compound & system & theory & remark & Zr 3d5/2 BE shift from the substrate signal [eV] & initial-state part of BE(Zr 3d5/2) − BE(substrate Zr 3d5/2) [eV] & final-state term of ΔE$_B$(Zr 3d5/2) relative to the substrate peak [eV] \\
\hline
bare monoclinic-phase ZrO$_2$ ($\bar{1}$11) substrate & surface Zr atom (bonded to 6 O, and to S of the adsorbate; 1.3 Å below the adsorbate-free surface's top heavy atom) beside reacted H2S (split into SH (on Zr) and H (on O)), coverage 0.75 per nm² & r2SCAN ΔSCF on r2SCAN+rVV10 geometries & its lab check passed, but had no case like this; other products may be lower; less sure for a transition metal in a compound & -0.18 & -0.13 & -0.05 \\